With transition-state theory on rev-vdW-DF2//r2SCAN+rVV10, we obtain for the reaction GeCl4 → GeCl3* + Cl* (with one of the surface's OH pulled off it and onto the Ge, so that the unit has no bond to the surface) on amorphous Al2O3 with 7.2 OH per nm² (1.11 nm² cell, gas at 10 Pa) (remark: this method missed its lab check on sticking probabilities; a lower path may exist; a product has no bond to the surface, and might desorb; includes a surface proton's move; one patch of a glass that a learned potential made; the product can fall back, so it assumes a further step that takes 1 s; the saddle may be that of another motion; the slab has a lower form; with estimated vibrations) a log10 of the net rate per site in s⁻¹ at 150 °C, ignoring competing reactions of -3.3, a log10 of the net rate per site in s⁻¹ at 250 °C, ignoring competing reactions of -5.1, a log10 of the net rate per site in s⁻¹ at 350 °C, ignoring competing reactions of -6.5 and a log10 of the net rate per site in s⁻¹ at 450 °C, ignoring competing reactions of -7.5.

With optB88-vdW//r2SCAN+rVV10, we obtain for tricarbonyl(cycloheptatriene)molybdenum adsorbed on a full inhibitor layer of aniline (bound by aniline → C6H6N* + ½ H2; 4.5 per nm²) on clean TiN(100) (1.78 nm² supercell) (remark: not checked against measurements) a molecular adsorption energy (negative if bound) of -0.64 eV.

With rev-vdW-DF2//r2SCAN+rVV10, we obtain for the reaction O-[C3H9Si]* + MoCl5 → O-MoCl4* + [C3H9Si]Cl at a full inhibitor layer of (dimethylamino)trimethylsilane (bound by SiMe3(NMe2) + H* → SiC3H9* + C2H7N; 3.4 per nm²) on Si(100)-(2×1), with one OH and one H on each dimer, and every OH on the same side of the row (1.18 nm² cell) (remark: not checked against measurements; an electron may have moved between the precursor and the surface; from a constrained structure, not a true saddle) a transition-state energy relative to the separated reactants of 3.92 eV and an activation barrier relative to the adsorbed state of 4.53 eV.

Calculations on tetrakis(dimethylamido)hafnium adsorbed on a full inhibitor layer of benzoic acid (bound by PhCOOH + NH2* → C7H5O2* + NH3; 4.3 per nm²), less one molecule per cell, on amorphous Si₃N₄, surface groups: 4.3 NH₂/nm² + 4.3 NH/nm² (A = 1.16 nm², P = 10 Pa) with transition-state theory on ωB97M-V//r2SCAN+rVV10 (remark: not checked against measurements; one patch of a glass that a learned potential made; the slab has a lower form; with estimated vibrations) yield a log10 of the equilibrium site occupancy (fraction of sites) by the intact molecule at 250 °C, neglecting reactions of -8.2.

Calculations on bis(ethylcyclopentadienyl)ruthenium adsorbed on a full inhibitor layer of phenol (bound by phenol → C6H5O* + ½ H2; 2.5 per nm²) on bare Ru(0001) (1.57 nm² cell) with optB88-vdW//r2SCAN+rVV10 (remark: not checked against measurements) yield a molecular adsorption energy (negative if bound) of -1.11 eV.

With ωB97M-V//r2SCAN+rVV10, we obtain for the reaction [C6H5FN]* + HfCl4 → Cl* + [C6H5FN]HfCl3 at a full inhibitor layer of FC6H4NH2 (bound by FC6H4NH2 + OH* → C6H5NF* + H2O; 3.3 per nm²), less one molecule per cell, on amorphous HfO₂ with 6.7 OH/nm² (1.19 nm² supercell) (remark: not checked against measurements; in the adsorbed product the ligand only bridges to the surface; one patch of a glass that a learned potential made) a reaction energy from the separated reactants to the adsorbed products of -1.59 eV.

Calculations on the reaction MoO2Cl2 → MoO2Cl* + Cl* at a full inhibitor layer of butanethiol (bound by BuSH → C4H9S* + ½ H2; 7.0 per nm²), less one molecule per cell, on clean Rh(111) surface (A = 0.99 nm², P = 10 Pa) with transition-state theory on r2SCAN+rVV10 (remark: not checked against measurements; r2SCAN+rVV10's magnetism here may be an artefact; the product can fall back, so it assumes a further step that takes 1 s; the reference layer relaxed to a lower form; with estimated vibrations) yield a log10 of the net rate per site in s⁻¹ at 250 °C, ignoring competing reactions of -22.5, a log10 of the net rate per site in s⁻¹ at 400 °C, ignoring competing reactions of -20.4 and a log10 of the net rate per site in s⁻¹ at 550 °C, ignoring competing reactions of -19.1.

With transition-state theory on r2SCAN+rVV10, we obtain for the reaction C5H15N2Si* → CH3* + C4H12N2Si* at a full inhibitor layer of tris(dimethylamino)(methyl)silane (bound by SiMe(NMe2)3 → SiC5H15N2* + C2H6N*; 1.3 per nm²) on clean W(110) surface (1.48 nm² supercell) (remark: this method missed its lab check on layers' densities and losses; a higher saddle may lie on the way; faster ways of decomposing weren't searched; the product can fall back, so it assumes a further step that takes 1 s; the products may lie far above their lowest places; with estimated vibrations) a log10 of the net rate per site in s⁻¹ at 150 °C, ignoring competing reactions of -13.3, a log10 of the net rate per site in s⁻¹ at 250 °C, ignoring competing reactions of -10.9, a log10 of the net rate per site in s⁻¹ at 350 °C, ignoring competing reactions of -9.2 and a log10 of the net rate per site in s⁻¹ at 450 °C, ignoring competing reactions of -8.0.

With transition-state theory on r2SCAN+rVV10, we obtain for the reaction Co(CO)2* + H2 → CoH(CO)2* + H* (with that H on an atom that held the fragment) on methylated amorphous SiO2 (a model of SiOCH), with 2.8 Si-CH3 and 1.4 OH per nm², carrying the product of O-H* + CoCp(CO)2 → O-Co(CO)2* + CpH (A = 1.45 nm², P = 10 Pa) (remark: not checked against measurements; a structure isn't fully relaxed; one patch of a glass that a learned potential made; the product can fall back, so it assumes a further step that takes 1 s; the slab may have a lower form; with estimated vibrations) a log10 of the net rate per site in s⁻¹ at 150 °C, ignoring competing reactions of -9.2, a log10 of the net rate per site in s⁻¹ at 250 °C, ignoring competing reactions of -9.5, a log10 of the net rate per site in s⁻¹ at 350 °C, ignoring competing reactions of -9.8 and a log10 of the net rate per site in s⁻¹ at 450 °C, ignoring competing reactions of -10.0.

Calculations on the reaction Mo(cht)(CO)3 → C10H7MoO3* + H* (by C-H scission; Mo(cht)(CO)3 = tricarbonyl(cycloheptatriene)molybdenum) on clean Co(0001) surface (0.84 nm² supercell) with RPBE//r2SCAN+rVV10 (remark: r2SCAN+rVV10 missed its lab check on barriers; a higher saddle may lie on the way; a lower path may exist; crowded by its periodic images; other bonds change too) yield an activation barrier relative to the adsorbed state of 1.49 eV and a transition-state energy relative to the separated reactants of 1.67 eV.

Calculations on the reaction Ru(acac)3 → C15H20O6Ru* + H* (by C-H scission; Ru(acac)3 = tris(acetylacetonato)ruthenium) on bare Cu(111) (1.48 nm² cell, gas at 10 Pa) with transition-state theory on r2SCAN+rVV10 (remark: this method missed its lab check on sticking probabilities; a lower, reacted state exists; with estimated vibrations) yield an Arrhenius activation energy of the surface reaction starting from the adsorbed state at 250 °C of 0.70 eV, a log10 of the pre-exponential factor for the reaction from the adsorbed state in s⁻¹ at 250 °C of 12.6, a decadic logarithm of the rate coefficient in s⁻¹ for reaction out of the adsorbed state at 250 °C of 5.9, a base-10 logarithm of the reverse rate coefficient in s⁻¹ at 250 °C of 2.4 and a log10 of the fraction of impinging molecules that react at 250 °C of -3.9.

Calculations on the reaction Mo(C6H6)* + H2 → MoH(C6H6·H)* on AlN(0001), with NH2 on three in four of the top Al atoms and NH3 on the rest, carrying the product of Mo(C6H6)2 → Mo(C6H6)* + C6H6 (1.00 nm² cell) with HSE06-D3(BJ)//r2SCAN+rVV10 (remark: not checked against measurements; its electronic state is in doubt; the polar slab has an unscreened field; the precursor's own reaction is doubtful) yield a reaction energy from the separated reactants to the adsorbed products of -0.46 eV.